Compound, Symmetry, Case, Functional, Remark, A_iso(¹⁷⁷Hf) [MHz], ¹⁷⁷Hf anisotropic hyperfine parameter b (A∥ = a + 2b) [MHz]
monoclinic HfO2, P21/c, "Nb on Hf's site next to S on O's site, charge -1, spin 1, on the O site with 3 Hf at a mean 2.08 Å, about C1 symmetry, nucleus: Hf with 7 O at 2.05 to 2.26 Å, 3.31 Å from the atom with the most spin", DD-PBE0 on HSE06 geometries, hardly checked against measurements for such a metal; the isotropic part lacks core polarization, 4.94, -0.11
hafnon (HfSiO4), -, "tin at the hafnium position (SnHf), charge -1, spin 1/2, about D2d symmetry, nucleus: Hf with 8 O at 2.08 to 2.27 Å, 6.59 Å from the atom with the most spin, mean of 4 alike", PBEsol on HSE06 geometries, this charge is never the stable one; the isotropic part lacks core polarization, 4.10, 0.21
ordered Hf0.5Zr0.5O2, "Pc, #7", "pair made of fluorine at the oxygen position and nitrogen at the oxygen position (FO–NO), polar orthorhombic phase, Hf and Zr in alternate (001) planes, charge -1, spin 1/2, on the O site with 1 Hf and 2 Zr at a mean 2.11 Å and the O site with 2 Hf and 2 Zr at a mean 2.19 Å, about C1 symmetry, nucleus: Hf with 7 O at 2.05 to 2.26 Å, 3.24 Å from the atom with the most spin", PBEsol on HSE06 geometries, hardly checked against measurements for such a metal; the isotropic part lacks core polarization, -3.48, 3.12